Calculated properties

MgCu2SiS2TeSe in Cm; LAK (remark: doubtful: it includes the strain energy of another functional's geometry); E_mix (ref. MgCu2SiS2Se2 and MgCu2SiS2Te2, both Fmm2) 3.787 meV atom⁻¹